{"compound": "clean β-Si3N4(0001) surface", "system": "band of the scissor of CH2 bonded to C and N (mixed with the umbrella of CH3 bonded to N; the lower in wavenumber of 2 such; one mode per cell) at the reacting site after the step Hf(NEtMe)4 → Hf(NEtMe)3* + NEtMe*, A_cell = 1.5 nm²", "method": "r2SCAN+rVV10", "remark": "not checked against measurements; the product may have lower forms", "infrared band strength per cell for out-of-plane polarisation [km/mol]": 0.0}